First-principles data

transition-state theory with Eckart tunneling on PW6B95-D3(BJ)//ωB97X-D3(BJ) gives the gas-phase silylation Si(CH3)3(N(CH3)2) + SiH4 → CH3Si(CH3)2SiH3 + HN(CH3)2 (remark: not checked against measurements) a common logarithm of the high-pressure limiting rate coefficient in cm³ molecule⁻¹ s⁻¹ at 100 °C of -39.8, a common logarithm of the high-pressure limiting rate coefficient in cm³ molecule⁻¹ s⁻¹ at 200 °C of -34.3, a common logarithm of the high-pressure limiting rate coefficient in cm³ molecule⁻¹ s⁻¹ at 300 °C of -30.6 and a common logarithm of the high-pressure limiting rate coefficient in cm³ molecule⁻¹ s⁻¹ at 400 °C of -28.0.
transition-state theory with Eckart tunneling on PW6B95-D3(BJ)//ωB97X-D3(BJ) predicts that the addition channel of the gas-phase MoO<sub>2</sub>F<sub>2</sub> + BCl<sub>3</sub> reaction leading to MoO(BCl<sub>2</sub>O)ClF<sub>2</sub> (remark: not checked against measurements; a lower saddle may exist; may be far slower at low pressure) has a common logarithm of the high-pressure limiting rate coefficient in cm³ molecule⁻¹ s⁻¹ at 100 °C of -16.7, a common logarithm of the high-pressure limiting rate coefficient in cm³ molecule⁻¹ s⁻¹ at 200 °C of -16.2, a common logarithm of the high-pressure limiting rate coefficient in cm³ molecule⁻¹ s⁻¹ at 300 °C of -15.9 and a common logarithm of the high-pressure limiting rate coefficient in cm³ molecule⁻¹ s⁻¹ at 400 °C of -15.6.
transition-state theory with Eckart tunneling on PBE0-D3(BJ)//ωB97X-D3(BJ) predicts that the gas-phase oxidative-addition pathway from RhCl(CO)<sub>2</sub> + SiH<sub>2</sub>Cl<sub>2</sub> to Rh(SiH<sub>2</sub>Cl)Cl<sub>2</sub>(CO)<sub>2</sub> (remark: the same calculation in ωB97M-V missed its lab check on rates; overstated, as the saddle lies below the reactants; may be far slower at low pressure) has a common logarithm of the high-pressure limiting rate coefficient in cm³ molecule⁻¹ s⁻¹ at 100 °C of -11.5, a common logarithm of the high-pressure limiting rate coefficient in cm³ molecule⁻¹ s⁻¹ at 200 °C of -12.4, a common logarithm of the high-pressure limiting rate coefficient in cm³ molecule⁻¹ s⁻¹ at 300 °C of -12.9 and a common logarithm of the high-pressure limiting rate coefficient in cm³ molecule⁻¹ s⁻¹ at 400 °C of -13.2.
transition-state theory with Eckart tunneling on PBE0-D3(BJ)//ωB97X-D3(BJ) predicts that the gas-phase ligand exchange Ga(CH3)3 + Si2H6 → GaH(CH3)2 + CH3SiH2SiH3 (remark: not checked against measurements) has a common logarithm of the high-pressure limiting rate coefficient in cm³ molecule⁻¹ s⁻¹ at 100 °C of -29.0, a common logarithm of the high-pressure limiting rate coefficient in cm³ molecule⁻¹ s⁻¹ at 200 °C of -25.9, a common logarithm of the high-pressure limiting rate coefficient in cm³ molecule⁻¹ s⁻¹ at 300 °C of -23.9 and a common logarithm of the high-pressure limiting rate coefficient in cm³ molecule⁻¹ s⁻¹ at 400 °C of -22.5.
transition-state theory with Eckart tunneling on PBE0-D3(BJ)//ωB97X-D3(BJ) gives the gas-phase reaction HF + Si(NH2)4 → NH3 + SiF(NH2)3 (second reactant: a molecular model of an amino group; surface modeled: silicon nitride) (remark: not checked against measurements; part of the path wasn't followed, so the barrier may be higher; overstated, as the saddle lies below the reactants) a common logarithm of the high-pressure limiting rate coefficient in cm³ molecule⁻¹ s⁻¹ at 100 °C of -13.3, a common logarithm of the high-pressure limiting rate coefficient in cm³ molecule⁻¹ s⁻¹ at 200 °C of -13.3, a common logarithm of the high-pressure limiting rate coefficient in cm³ molecule⁻¹ s⁻¹ at 300 °C of -13.3 and a common logarithm of the high-pressure limiting rate coefficient in cm³ molecule⁻¹ s⁻¹ at 400 °C of -13.2.
transition-state theory with Eckart tunneling on PBE0-D3(BJ)//ωB97X-D3(BJ) predicts that the gas-phase oxidative addition Ir(C2H4)Cp + H2O → IrH(C2H4)Cp(OH) (remark: the same calculation in ωB97M-V missed its lab check on rates; may be far slower at low pressure) has a common logarithm of the high-pressure limiting rate coefficient in cm³ molecule⁻¹ s⁻¹ at 100 °C of -14.6, a common logarithm of the high-pressure limiting rate coefficient in cm³ molecule⁻¹ s⁻¹ at 200 °C of -14.4, a common logarithm of the high-pressure limiting rate coefficient in cm³ molecule⁻¹ s⁻¹ at 300 °C of -14.3 and a common logarithm of the high-pressure limiting rate coefficient in cm³ molecule⁻¹ s⁻¹ at 400 °C of -14.1.
transition-state theory with Eckart tunneling on r2SCAN-D4//ωB97X-D3(BJ) gives the gas-phase reaction SiCl3(CH2CH2CH3) + Si(O)(OSiH3)3 → SiCl3(CH2CH2CH2) + Si(OH)(OSiH3)3 (second reactant: a molecular model of a non-bridging oxygen, which is an Si-O radical; surface modeled: silica) (remark: not checked against measurements; overstated, as the saddle lies below the reactants) a common logarithm of the high-pressure limiting rate coefficient in cm³ molecule⁻¹ s⁻¹ at 100 °C of -12.9, a common logarithm of the high-pressure limiting rate coefficient in cm³ molecule⁻¹ s⁻¹ at 200 °C of -13.9, a common logarithm of the high-pressure limiting rate coefficient in cm³ molecule⁻¹ s⁻¹ at 300 °C of -14.5 and a common logarithm of the high-pressure limiting rate coefficient in cm³ molecule⁻¹ s⁻¹ at 400 °C of -14.9.
transition-state theory with Eckart tunneling on ωB97M-V//ωB97X-D3(BJ) predicts that the gas-phase ligand exchange TiBr4 + Zn(C2H5)2 → Ti(C2H5)Br3 + Zn(C2H5)Br (remark: not checked against measurements; part of the path wasn't followed, so the barrier may be higher; overstated, as the saddle lies below the reactants) has a common logarithm of the high-pressure limiting rate coefficient in cm³ molecule⁻¹ s⁻¹ at 100 °C of -16.0, a common logarithm of the high-pressure limiting rate coefficient in cm³ molecule⁻¹ s⁻¹ at 200 °C of -15.8, a common logarithm of the high-pressure limiting rate coefficient in cm³ molecule⁻¹ s⁻¹ at 300 °C of -15.7 and a common logarithm of the high-pressure limiting rate coefficient in cm³ molecule⁻¹ s⁻¹ at 400 °C of -15.6.
transition-state theory with Eckart tunneling on ωB97M-V//ωB97X-D3(BJ) predicts that the gas-phase reaction Co(CH<sub>2</sub>CHCH<sub>2</sub>)(CO)<sub>3</sub> + HCOOH → Co(HCOO)(CO)<sub>3</sub> + CH<sub>3</sub>CHCH<sub>2</sub> (remark: this method missed its lab check on rates; needs a change of spin, so may be far slower) has a log10 of the high-pressure-limit rate constant (cm³ molecule⁻¹ s⁻¹) for the triplet pathway at 100 °C of -21.7, a log10 of the high-pressure-limit rate constant (cm³ molecule⁻¹ s⁻¹) for the triplet pathway at 200 °C of -19.8, a log10 of the high-pressure-limit rate constant (cm³ molecule⁻¹ s⁻¹) for the triplet pathway at 300 °C of -18.5 and a log10 of the high-pressure-limit rate constant (cm³ molecule⁻¹ s⁻¹) for the triplet pathway at 400 °C of -17.6.
transition-state theory with Eckart tunneling on CCSD(T)//ωB97X-D3(BJ) gives the formation of PtCl(CO)2 and SiH3Cl from PtCl2(CO)2 and SiH3 via gas-phase abstraction (remark: not checked against measurements; in ωB97M-V at 300 °C it's limited by collisions, so only an upper bound; overstated, as the saddle lies below the reactants; strong spin-orbit coupling is left out; its basis overbinds saddles with such heavy atoms, so the barrier is probably too low) a common logarithm of the high-pressure limiting rate coefficient in cm³ molecule⁻¹ s⁻¹ at 100 °C of -9.4, a common logarithm of the high-pressure limiting rate coefficient in cm³ molecule⁻¹ s⁻¹ at 200 °C of -9.4, a common logarithm of the high-pressure limiting rate coefficient in cm³ molecule⁻¹ s⁻¹ at 300 °C of -9.6 and a common logarithm of the high-pressure limiting rate coefficient in cm³ molecule⁻¹ s⁻¹ at 400 °C of -10.0.
transition-state theory with Eckart tunneling on r2SCAN-D4//ωB97X-D3(BJ) predicts that the gas-phase ligand exchange Ir(EtCp)(chd) + AlH3 → IrH(chd) + AlH2(EtCp) (chd: 1,3-cyclohexadiene) (remark: not checked against measurements; in ωB97M-V at 300 °C it's limited by the products' separation, so only an upper bound) has a common logarithm of the high-pressure limiting rate coefficient in cm³ molecule⁻¹ s⁻¹ at 100 °C of -26.6, a common logarithm of the high-pressure limiting rate coefficient in cm³ molecule⁻¹ s⁻¹ at 200 °C of -22.3, a common logarithm of the high-pressure limiting rate coefficient in cm³ molecule⁻¹ s⁻¹ at 300 °C of -19.5 and a common logarithm of the high-pressure limiting rate coefficient in cm³ molecule⁻¹ s⁻¹ at 400 °C of -17.5.
transition-state theory with Eckart tunneling on PW6B95-D3(BJ)//ωB97X-D3(BJ) predicts that the metathesis reaction MoCl<sub>5</sub> + BH<sub>3</sub> → MoHCl<sub>4</sub> + BH<sub>2</sub>Cl in the gas phase (remark: not checked against measurements; in ωB97M-V at 300 °C it's limited by collisions, so only an upper bound; overstated, as the saddle lies below the reactants) has a common logarithm of the high-pressure limiting rate coefficient in cm³ molecule⁻¹ s⁻¹ at 100 °C of -9.2, a common logarithm of the high-pressure limiting rate coefficient in cm³ molecule⁻¹ s⁻¹ at 200 °C of -9.2, a common logarithm of the high-pressure limiting rate coefficient in cm³ molecule⁻¹ s⁻¹ at 300 °C of -9.5 and a common logarithm of the high-pressure limiting rate coefficient in cm³ molecule⁻¹ s⁻¹ at 400 °C of -9.8.
transition-state theory with Eckart tunneling on PBE0-D3(BJ)//ωB97X-D3(BJ) gives the gas-phase oxidative addition Rh(EtCp) + NH3 → RhH(EtCp)(NH2) (remark: the same calculation in ωB97M-V missed its lab check on rates; needs a change of spin, so may be far slower; may be far slower at low pressure) a log10 of the high-pressure-limit rate constant (cm³ molecule⁻¹ s⁻¹) for the triplet pathway at 100 °C of -14.6, a log10 of the high-pressure-limit rate constant (cm³ molecule⁻¹ s⁻¹) for the triplet pathway at 200 °C of -14.4, a log10 of the high-pressure-limit rate constant (cm³ molecule⁻¹ s⁻¹) for the triplet pathway at 300 °C of -14.2 and a log10 of the high-pressure-limit rate constant (cm³ molecule⁻¹ s⁻¹) for the triplet pathway at 400 °C of -14.0.
transition-state theory with Eckart tunneling on PBE0-D3(BJ)//ωB97X-D3(BJ) gives the metathesis reaction SiH<sub>2</sub>Cl<sub>2</sub> + SiH<sub>3</sub>N(CH<sub>3</sub>)<sub>2</sub> → SiHCl<sub>2</sub>N(CH<sub>3</sub>)<sub>2</sub> + SiH<sub>4</sub> in the gas phase (remark: not checked against measurements; part of the path wasn't followed, so the barrier may be higher) a common logarithm of the high-pressure limiting rate coefficient in cm³ molecule⁻¹ s⁻¹ at 100 °C of -24.7, a common logarithm of the high-pressure limiting rate coefficient in cm³ molecule⁻¹ s⁻¹ at 200 °C of -22.8, a common logarithm of the high-pressure limiting rate coefficient in cm³ molecule⁻¹ s⁻¹ at 300 °C of -21.5 and a common logarithm of the high-pressure limiting rate coefficient in cm³ molecule⁻¹ s⁻¹ at 400 °C of -20.6.
transition-state theory with Eckart tunneling on ωB97M-V//ωB97X-D3(BJ) predicts that the gas-phase reaction MoOF4 + Si(CH3)(OSiH3)3 → Mo(OSi(OSiH3)3)(CH3)F4 (second reactant: a molecular model of a methyl; surface modeled: a low-k organosilicate) (remark: not checked against measurements) has a common logarithm of the high-pressure limiting rate coefficient in cm³ molecule⁻¹ s⁻¹ at 100 °C of -45.4, a common logarithm of the high-pressure limiting rate coefficient in cm³ molecule⁻¹ s⁻¹ at 200 °C of -39.2, a common logarithm of the high-pressure limiting rate coefficient in cm³ molecule⁻¹ s⁻¹ at 300 °C of -35.1 and a common logarithm of the high-pressure limiting rate coefficient in cm³ molecule⁻¹ s⁻¹ at 400 °C of -32.2.
transition-state theory with Eckart tunneling on r2SCAN-D4//ωB97X-D3(BJ) gives the vapor-phase conversion of WOCl<sub>4</sub> and CH<sub>3</sub> into WOCl<sub>3</sub> and CH<sub>3</sub>Cl by an abstraction mechanism (remark: not checked against measurements; strong spin-orbit coupling is left out) a common logarithm of the high-pressure limiting rate coefficient in cm³ molecule⁻¹ s⁻¹ at 100 °C of -11.9, a common logarithm of the high-pressure limiting rate coefficient in cm³ molecule⁻¹ s⁻¹ at 200 °C of -11.9, a common logarithm of the high-pressure limiting rate coefficient in cm³ molecule⁻¹ s⁻¹ at 300 °C of -11.9 and a common logarithm of the high-pressure limiting rate coefficient in cm³ molecule⁻¹ s⁻¹ at 400 °C of -11.9.
transition-state theory with Eckart tunneling on PW6B95-D3(BJ)//ωB97X-D3(BJ) predicts that the gas-phase reaction MoH2Cp2 + SiH3OSiOSiH3 → MoH(SiH(OSiH3)2)Cp2 (second reactant: a molecular model of a twofold Si, which is a silylene; surface modeled: silica) (remark: not checked against measurements) has a common logarithm of the high-pressure limiting rate coefficient in cm³ molecule⁻¹ s⁻¹ at 100 °C of -15.2, a common logarithm of the high-pressure limiting rate coefficient in cm³ molecule⁻¹ s⁻¹ at 200 °C of -15.3, a common logarithm of the high-pressure limiting rate coefficient in cm³ molecule⁻¹ s⁻¹ at 300 °C of -15.4 and a common logarithm of the high-pressure limiting rate coefficient in cm³ molecule⁻¹ s⁻¹ at 400 °C of -15.4.
transition-state theory with Eckart tunneling on ωB97M-V//ωB97X-D3(BJ) predicts that the gas-phase protolysis Rh(acac)(cod) + HI → Rh(cod)I + Hacac (Hacac: acetylacetone (enol), acac: acetylacetonate, cod: 1,5-cyclooctadiene) (remark: this method missed its lab check on rates) has a common logarithm of the high-pressure limiting rate coefficient in cm³ molecule⁻¹ s⁻¹ at 100 °C of -15.2, a common logarithm of the high-pressure limiting rate coefficient in cm³ molecule⁻¹ s⁻¹ at 200 °C of -15.0, a common logarithm of the high-pressure limiting rate coefficient in cm³ molecule⁻¹ s⁻¹ at 300 °C of -14.8 and a common logarithm of the high-pressure limiting rate coefficient in cm³ molecule⁻¹ s⁻¹ at 400 °C of -14.7.
transition-state theory with Eckart tunneling on ωB97M-V//ωB97X-D3(BJ) predicts that the gas-phase reaction Si(CH3)3(OCH3) + HOSiH2OSiH2OH → Si(CH3)3(OSiH2OSiH2OH) + CH3OH (path: proton relay through the neighboring OH; second reactant: a molecular model of a pair of neighbouring silanols; surface modeled: silica) (remark: not checked against measurements; the direct proton transfer may be lower) has a common logarithm of the high-pressure limiting rate coefficient in cm³ molecule⁻¹ s⁻¹ at 100 °C of -33.8, a common logarithm of the high-pressure limiting rate coefficient in cm³ molecule⁻¹ s⁻¹ at 200 °C of -30.5, a common logarithm of the high-pressure limiting rate coefficient in cm³ molecule⁻¹ s⁻¹ at 300 °C of -28.2 and a common logarithm of the high-pressure limiting rate coefficient in cm³ molecule⁻¹ s⁻¹ at 400 °C of -26.6.
transition-state theory with Eckart tunneling on PW6B95-D3(BJ)//ωB97X-D3(BJ) predicts that the gas-phase reaction MoOF4 + Si(NH2)(OSiH3)3 → MoO(NHSi(OSiH3)3)F3 + HF (second reactant: a molecular model of an amino group on oxide; surface modeled: silicon oxynitride) (remark: not checked against measurements) has a common logarithm of the high-pressure limiting rate coefficient in cm³ molecule⁻¹ s⁻¹ at 100 °C of -18.8, a common logarithm of the high-pressure limiting rate coefficient in cm³ molecule⁻¹ s⁻¹ at 200 °C of -18.2, a common logarithm of the high-pressure limiting rate coefficient in cm³ molecule⁻¹ s⁻¹ at 300 °C of -17.8 and a common logarithm of the high-pressure limiting rate coefficient in cm³ molecule⁻¹ s⁻¹ at 400 °C of -17.5.
transition-state theory with Eckart tunneling on r2SCAN-D4//ωB97X-D3(BJ) gives the gas-phase silylation Nb(CH3)3Cl2 + Si2H6 → Nb(SiH3)(CH3)3Cl + SiH3Cl (remark: not checked against measurements) a common logarithm of the high-pressure limiting rate coefficient in cm³ molecule⁻¹ s⁻¹ at 100 °C of -40.5, a common logarithm of the high-pressure limiting rate coefficient in cm³ molecule⁻¹ s⁻¹ at 200 °C of -35.2, a common logarithm of the high-pressure limiting rate coefficient in cm³ molecule⁻¹ s⁻¹ at 300 °C of -31.7 and a common logarithm of the high-pressure limiting rate coefficient in cm³ molecule⁻¹ s⁻¹ at 400 °C of -29.2.
transition-state theory with Eckart tunneling on CCSD(T)//ωB97X-D3(BJ) predicts that the gas-phase oxidative addition CuCl + SiH2Cl2 → Cu(SiH2Cl)Cl2 (remark: the same calculation in ωB97M-V missed its lab check on rates; needs a change of spin, so may be far slower; may be far slower at low pressure; a path in another spin may be far faster; its basis overbinds saddles with such heavy atoms, so the barrier is probably too low) has a log10 of the high-pressure-limit rate constant (cm³ molecule⁻¹ s⁻¹) for the triplet pathway at 100 °C of -48.0, a log10 of the high-pressure-limit rate constant (cm³ molecule⁻¹ s⁻¹) for the triplet pathway at 200 °C of -40.6, a log10 of the high-pressure-limit rate constant (cm³ molecule⁻¹ s⁻¹) for the triplet pathway at 300 °C of -35.7 and a log10 of the high-pressure-limit rate constant (cm³ molecule⁻¹ s⁻¹) for the triplet pathway at 400 °C of -32.2.
transition-state theory with Eckart tunneling on r2SCAN-D4//ωB97X-D3(BJ) gives the gas-phase reaction RhH(CO)<sub>4</sub> + HI → RhI(CO)<sub>4</sub> + H<sub>2</sub> (remark: the same calculation in ωB97M-V missed its lab check on rates) a common logarithm of the high-pressure limiting rate coefficient in cm³ molecule⁻¹ s⁻¹ at 100 °C of -27.1, a common logarithm of the high-pressure limiting rate coefficient in cm³ molecule⁻¹ s⁻¹ at 200 °C of -24.0, a common logarithm of the high-pressure limiting rate coefficient in cm³ molecule⁻¹ s⁻¹ at 300 °C of -22.0 and a common logarithm of the high-pressure limiting rate coefficient in cm³ molecule⁻¹ s⁻¹ at 400 °C of -20.6.
transition-state theory with Eckart tunneling on CCSD(T)//ωB97X-D3(BJ) predicts that the gas-phase abstraction SiCl4 + SiH3 → SiCl3 + SiH3Cl (remark: this method's rates of abstraction were about tenfold off measurements) has a common logarithm of the high-pressure limiting rate coefficient in cm³ molecule⁻¹ s⁻¹ at 100 °C of -23.2, a common logarithm of the high-pressure limiting rate coefficient in cm³ molecule⁻¹ s⁻¹ at 200 °C of -20.9, a common logarithm of the high-pressure limiting rate coefficient in cm³ molecule⁻¹ s⁻¹ at 300 °C of -19.3 and a common logarithm of the high-pressure limiting rate coefficient in cm³ molecule⁻¹ s⁻¹ at 400 °C of -18.2.
transition-state theory with Eckart tunneling on PBE0-D3(BJ)//ωB97X-D3(BJ) gives the addition channel of the gas-phase MoO<sub>2</sub>Cl<sub>2</sub> + H<sub>2</sub> reaction leading to MoH(O)(OH)Cl<sub>2</sub> (remark: not checked against measurements; may be far slower at low pressure) a common logarithm of the high-pressure limiting rate coefficient in cm³ molecule⁻¹ s⁻¹ at 100 °C of -33.7, a common logarithm of the high-pressure limiting rate coefficient in cm³ molecule⁻¹ s⁻¹ at 200 °C of -29.4, a common logarithm of the high-pressure limiting rate coefficient in cm³ molecule⁻¹ s⁻¹ at 300 °C of -26.4 and a common logarithm of the high-pressure limiting rate coefficient in cm³ molecule⁻¹ s⁻¹ at 400 °C of -24.2.
transition-state theory with Eckart tunneling on r2SCAN-D4//ωB97X-D3(BJ) predicts that the metathesis reaction MoO<sub>2</sub>I<sub>2</sub> + SiH(CH<sub>3</sub>)<sub>3</sub> → MoH(O)<sub>2</sub>I + SiI(CH<sub>3</sub>)<sub>3</sub> in the gas phase (remark: not checked against measurements) has a common logarithm of the high-pressure limiting rate coefficient in cm³ molecule⁻¹ s⁻¹ at 100 °C of -27.2, a common logarithm of the high-pressure limiting rate coefficient in cm³ molecule⁻¹ s⁻¹ at 200 °C of -24.6, a common logarithm of the high-pressure limiting rate coefficient in cm³ molecule⁻¹ s⁻¹ at 300 °C of -22.9 and a common logarithm of the high-pressure limiting rate coefficient in cm³ molecule⁻¹ s⁻¹ at 400 °C of -21.7.
transition-state theory with Eckart tunneling on ωB97M-V//ωB97X-D3(BJ) gives the gas-phase ligand-exchange pathway from Rh(CH<sub>2</sub>CHCH<sub>2</sub>)<sub>3</sub> + SiH<sub>3</sub>N(CH<sub>3</sub>)<sub>2</sub> to Rh(CH<sub>2</sub>CHCH<sub>2</sub>)<sub>2</sub>(N(CH<sub>3</sub>)<sub>2</sub>) + SiH<sub>3</sub>CH<sub>2</sub>CHCH<sub>2</sub> (remark: not checked against measurements) a common logarithm of the high-pressure limiting rate coefficient in cm³ molecule⁻¹ s⁻¹ at 100 °C of -35.2, a common logarithm of the high-pressure limiting rate coefficient in cm³ molecule⁻¹ s⁻¹ at 200 °C of -31.4, a common logarithm of the high-pressure limiting rate coefficient in cm³ molecule⁻¹ s⁻¹ at 300 °C of -29.0 and a common logarithm of the high-pressure limiting rate coefficient in cm³ molecule⁻¹ s⁻¹ at 400 °C of -27.2.
transition-state theory with Eckart tunneling on PW6B95-D3(BJ)//ωB97X-D3(BJ) predicts that the gas-phase reaction Hf(CH3O)3Cp + SiH3NHSiH3 → Hf(N(SiH3)2)(CH3O)2Cp + CH3OH (second reactant: a molecular model of an imide bridge; surface modeled: silicon nitride) (remark: not checked against measurements) has a common logarithm of the high-pressure limiting rate coefficient in cm³ molecule⁻¹ s⁻¹ at 100 °C of -21.4, a common logarithm of the high-pressure limiting rate coefficient in cm³ molecule⁻¹ s⁻¹ at 200 °C of -20.4, a common logarithm of the high-pressure limiting rate coefficient in cm³ molecule⁻¹ s⁻¹ at 300 °C of -19.8 and a common logarithm of the high-pressure limiting rate coefficient in cm³ molecule⁻¹ s⁻¹ at 400 °C of -19.2.
transition-state theory with Eckart tunneling on ωB97M-V//ωB97X-D3(BJ) gives the metathesis reaction IrF<sub>6</sub> + Al(CH<sub>3</sub>)<sub>2</sub>Cl → IrClF<sub>5</sub> + Al(CH<sub>3</sub>)<sub>2</sub>F in the gas phase (remark: not checked against measurements; in ωB97M-V at 300 °C it's limited by collisions, so only an upper bound; overstated, as the saddle lies below the reactants; the pair may be trapped as a complex; strong spin-orbit coupling is left out) a common logarithm of the high-pressure limiting rate coefficient in cm³ molecule⁻¹ s⁻¹ at 100 °C of -9.6, a common logarithm of the high-pressure limiting rate coefficient in cm³ molecule⁻¹ s⁻¹ at 200 °C of -9.5, a common logarithm of the high-pressure limiting rate coefficient in cm³ molecule⁻¹ s⁻¹ at 300 °C of -9.5 and a common logarithm of the high-pressure limiting rate coefficient in cm³ molecule⁻¹ s⁻¹ at 400 °C of -9.5.
transition-state theory with Eckart tunneling on ωB97M-V//ωB97X-D3(BJ) predicts that the metathesis reaction BF<sub>3</sub> + BCl<sub>3</sub> → BClF<sub>2</sub> + BCl<sub>2</sub>F in the gas phase (remark: not checked against measurements) has a common logarithm of the high-pressure limiting rate coefficient in cm³ molecule⁻¹ s⁻¹ at 100 °C of -22.7, a common logarithm of the high-pressure limiting rate coefficient in cm³ molecule⁻¹ s⁻¹ at 200 °C of -20.9, a common logarithm of the high-pressure limiting rate coefficient in cm³ molecule⁻¹ s⁻¹ at 300 °C of -19.7 and a common logarithm of the high-pressure limiting rate coefficient in cm³ molecule⁻¹ s⁻¹ at 400 °C of -18.8.
transition-state theory with Eckart tunneling on ωB97M-V//ωB97X-D3(BJ) gives the gas-phase silylation Ir(EtCp)(cod) + SiH4 → Ir(SiH3)(cod) + EtCpH (EtCpH: 1-ethylcyclopentadiene, cod: 1,5-cyclooctadiene) (remark: not checked against measurements) a common logarithm of the high-pressure limiting rate coefficient in cm³ molecule⁻¹ s⁻¹ at 100 °C of -35.8, a common logarithm of the high-pressure limiting rate coefficient in cm³ molecule⁻¹ s⁻¹ at 200 °C of -29.4, a common logarithm of the high-pressure limiting rate coefficient in cm³ molecule⁻¹ s⁻¹ at 300 °C of -25.6 and a common logarithm of the high-pressure limiting rate coefficient in cm³ molecule⁻¹ s⁻¹ at 400 °C of -23.6.
transition-state theory with Eckart tunneling on r2SCAN-D4//ωB97X-D3(BJ) gives the gas-phase protolysis SiCl4 + HN(CH3)2 → SiCl3N(CH3)2 + HCl (remark: the same calculation in ωB97M-V missed its lab check on rates) a common logarithm of the high-pressure limiting rate coefficient in cm³ molecule⁻¹ s⁻¹ at 100 °C of -19.1, a common logarithm of the high-pressure limiting rate coefficient in cm³ molecule⁻¹ s⁻¹ at 200 °C of -18.1, a common logarithm of the high-pressure limiting rate coefficient in cm³ molecule⁻¹ s⁻¹ at 300 °C of -17.5 and a common logarithm of the high-pressure limiting rate coefficient in cm³ molecule⁻¹ s⁻¹ at 400 °C of -17.0.